formula, symmetry, case, functional, remark, result
KSiSrTe3, C2/m, -, PBEsol's harmonic phonons, -, ΔEg(ZPR) at fixed lattice constants -112 meV; band gap renormalization at 300 K (fixed lattice) -266 meV
Al2GaV(112) slab, I4/mmm, -, RPBE, -, RPBE adsorption energy of H -0.20 eV
O17Si9, P31, -, r2SCAN, -, electron DOS mass 6.10 m_0; density of states effective mass of holes mdh 3.85 m_0; closest approach in energy of the next band to the lowest conduction band in the vicinity of the CBM 0.00 eV; lightest principal electron mass 0.95 m_0; splitting between the spin-up and spin-down conduction band minima 0.00 eV; CB to CB+1 separation ΔE at the CBM k-point 0.07 eV
As2BeGa2Te2Zn(110) slab, P2221, -, r2SCAN, -, surface energy 0.48 J m⁻²
LiPTc, P4/nmm, -, r2SCAN, -, volume per atom 15.4 Å³ per atom
AlB2Cr2 MAB phase, -, -, r2SCAN, -, volume per atom 9.4 Å³ per atom
In2Al2C, R-3m, (0001) surface, r2SCAN, -, surface energy 0.46 J m⁻²
Al2Ni2PtSi(10-12) slab, P-3m1, -, r2SCAN, "on (10−12), nearest to Ni", "r2SCAN H2(g) dissociative chemisorption barrier 0.29 eV; r²SCAN transition state energy for dissociative chemisorption of H2 0.29 eV; adsorption energy ΔE_ads of H2 dissociated into neighboring fragments, calculated with r2SCAN -0.12 eV"